Computed values

We ran PBEsol on monoclinic Fr₅Br₂I₃ [#12] (remark: without LO-TO splitting) and found that its highest Γ-point phonon frequency is 70 cm⁻¹.

When monoclinic NbTiZrN₃ [#15] is calculated with SevenNet-0 (machine-learned potential) (remark: without LO-TO splitting), the highest Γ-point phonon frequency is 524 cm⁻¹.

We ran SevenNet-l3i5 (machine-learned potential) on monoclinic In₂CuSe₃Cl [#8] (remark: without LO-TO splitting) and found that its highest Γ-point phonon frequency is 255 cm⁻¹.

We ran PBEsol on hexagonal PtBaTe [#194] (remark: without LO-TO splitting) and found that its highest Γ-point phonon frequency is 141 cm⁻¹.

When tetragonal AlRu₂Sc₃ [#123] is calculated with PET-MAD-S 1.6 (machine-learned potential) (remark: without LO-TO splitting), the highest Γ-point phonon frequency is 330 cm⁻¹.

We ran PET-OMat-S (machine-learned potential) on CoPd3Ni3 [Imm2] (remark: without LO-TO splitting) and found that its highest Γ-point phonon frequency is 243 cm⁻¹.

When tetragonal ZrMn₂Ge₂ [#139] is calculated with PET-OMat-S (machine-learned potential) (remark: without LO-TO splitting), the highest Γ-point phonon frequency is 307 cm⁻¹.

When orthorhombic SnGaZnSb₃ [#44] is calculated with SevenNet-0 (machine-learned potential) (remark: without LO-TO splitting), the highest Γ-point phonon frequency is 173 cm⁻¹.

We ran PET-OMAD-S (machine-learned potential) on tetragonal Al₄AuSc₅ [#123] (remark: without LO-TO splitting) and found that its highest Γ-point phonon frequency is 288 cm⁻¹.

When monoclinic Zr₂Sc₂N₃ [#12] is calculated with PBEsol (remark: without LO-TO splitting), the highest Γ-point phonon frequency is 553 cm⁻¹.

We ran PBEsol on orthorhombic OsMgO₄ [#65] (remark: without LO-TO splitting) and found that its highest Γ-point phonon frequency is 851 cm⁻¹.

We ran PBEsol on TaNb3As2P2 [Cm] (remark: without LO-TO splitting) and found that its highest Γ-point phonon frequency is 400 cm⁻¹.

When monoclinic Zn₂AuLa₈ [#12] is calculated with PBEsol (remark: without LO-TO splitting), the highest Γ-point phonon frequency is 140 cm⁻¹.

We ran PBEsol on tetragonal In₄TaTi₅ [#123] (remark: without LO-TO splitting) and found that its highest Γ-point phonon frequency is 244 cm⁻¹.

When tetragonal Zn₂Fe [#141] is calculated with r2SCAN (remark: without LO-TO splitting), the highest Γ-point phonon frequency is 245 cm⁻¹.

We ran PET-OMat-S (machine-learned potential) on Sr2Ir2CuSi3 [Amm2] (remark: without LO-TO splitting) and found that its highest Γ-point phonon frequency is 398 cm⁻¹.

When monoclinic RhAsP [#4] is calculated with PET-OMat-S+D3(BJ) (machine-learned potential) (remark: without LO-TO splitting), the highest Γ-point phonon frequency is 452 cm⁻¹.

When Zr5NbC5 [C2/m] is calculated with SevenNet-0 (machine-learned potential) (remark: without LO-TO splitting), the highest Γ-point phonon frequency is 619 cm⁻¹.

We ran PET-OMat-S (machine-learned potential) on monoclinic Ni₂Ir₅Fe₂ [#12] (remark: not the ground state; without LO-TO splitting) and found that its highest Γ-point phonon frequency is 233 cm⁻¹.

When Z phase (CrTaN) is calculated with MACE-MPA-0 (machine-learned potential) (remark: without LO-TO splitting), the highest Γ-point phonon frequency is 407 cm⁻¹.

We ran PBEsol on hexagonal In₂Rh [#189] (remark: without LO-TO splitting) and found that its highest Γ-point phonon frequency is 194 cm⁻¹.

When monoclinic InAu₈ [#12] is calculated with PBEsol (remark: without LO-TO splitting), the highest Γ-point phonon frequency is 141 cm⁻¹.

When hexagonal Nb₃TaC₂N₂ [#187] is calculated with PET-OMat-S (machine-learned potential) (remark: without LO-TO splitting), the highest Γ-point phonon frequency is 715 cm⁻¹.

When tetragonal Au₂BaSi [#141] is calculated with PBEsol (remark: without LO-TO splitting), the highest Γ-point phonon frequency is 437 cm⁻¹.

When orthorhombic ZnCd₄S₅ [#44] is calculated with Stillinger-Weber (force field) (remark: without LO-TO splitting), the highest Γ-point phonon frequency is 431 cm⁻¹.

We ran PBEsol on hexagonal AuTa₄C₂As [#187] (remark: without LO-TO splitting) and found that its highest Γ-point phonon frequency is 667 cm⁻¹.

When trigonal Cd₂KCsP₂ [#164] is calculated with PET-MAD-S 1.6 (machine-learned potential) (remark: without LO-TO splitting), the highest Γ-point phonon frequency is 261 cm⁻¹.

When monoclinic MnCoS₃ [#11] is calculated with PET-OMat-S (machine-learned potential) (remark: without LO-TO splitting), the highest Γ-point phonon frequency is 366 cm⁻¹.

We ran PBEsol on orthorhombic Ga₂Zn₂Cu₇ [#44] (remark: without LO-TO splitting) and found that its highest Γ-point phonon frequency is 252 cm⁻¹.

We ran PBEsol on monoclinic VBaAs₂O₈ [#12] (remark: without LO-TO splitting) and found that its highest Γ-point phonon frequency is 882 cm⁻¹.

When rhombohedral CuPt₂Co₄ [#166] is calculated with PBEsol (remark: without LO-TO splitting), the highest Γ-point phonon frequency is 296 cm⁻¹.

We ran SevenNet-l3i5 (machine-learned potential) on monoclinic AuFeSb₄ [#10] (remark: without LO-TO splitting) and found that its highest Γ-point phonon frequency is 242 cm⁻¹.